Computed values

Calculations on Ba3ZrHf2O9 [P4/mmm, no. 123] with MACE-MPA-0 (machine-learned potential) yield a lowest zone-center optical phonon frequency (negative if imaginary) of 65.68 1/cm.
With PET-OMat-S (machine-learned potential), we obtain for CrMn3O6 [R3, no. 146] a lowest zone-center optical phonon frequency (negative if imaginary) of 172.6 1/cm.
With PET-OMAD-S (machine-learned potential), we obtain for Li2Ga5 [P4/mbm, no. 127] a lowest zone-center optical phonon frequency (negative if imaginary) of 44.27 1/cm.
Calculations on LaCuOSe (lanthanum copper oxyselenide) [P4/nmm, no. 129] (biaxially strained by -1.5% in the (110) plane) with GGA-PBEsol yield a lowest zone-center optical phonon frequency (negative if imaginary) of 53.51 1/cm, an average high-frequency dielectric constant of 8.333 and a n_avg (long-wavelength limit, mean over directions) of 2.887.
Calculations on cubic potassium metaaluminate with GGA-PBEsol yield a lowest zone-center optical phonon frequency (negative if imaginary) of -178.0 1/cm and an average high-frequency dielectric constant of 2.653.
Calculations on Na5CoSO2 [P4/mmm, no. 123] with MACE-MPA-0 (machine-learned potential) yield a lowest zone-center optical phonon frequency (negative if imaginary) of 75.84 1/cm.
With GGA-PBEsol, we obtain for NaMgAs [P4/nmm, no. 129] (under uniaxial strain of -1.5% in the [100] direction, other dimensions fixed) a lowest zone-center optical phonon frequency (negative if imaginary) of 90.78 1/cm.
With MACE-MPA-0 (machine-learned potential), we obtain for La2YAlO6 [P-6m2, no. 187] a lowest zone-center optical phonon frequency (negative if imaginary) of -187.1 1/cm.
Calculations on La2ScAlO6 [R-3, no. 148] with SevenNet-l3i5+D3(BJ) (machine-learned potential) yield a lowest zone-center optical phonon frequency (negative if imaginary) of 46.32 1/cm.
With PET-OMAD-S (machine-learned potential), we obtain for Ca2LiGe [F-43m, no. 216] a lowest zone-center optical phonon frequency (negative if imaginary) of 104.4 1/cm.
With PET-OMAD-S (machine-learned potential), we obtain for ordered GaP0.5As0.5 [P-4m2, no. 115] (constrained to the In2PAs lattice) a lowest zone-center optical phonon frequency (negative if imaginary) of 92.44 1/cm.
With CHGNet 0.3.0+D3(BJ) (machine-learned potential), we obtain for AgCoO2 (silver cobaltite) [R-3m, no. 166] (-0.75% strain applied along the [0001] axis) a lowest zone-center optical phonon frequency (negative if imaginary) of 65.64 1/cm.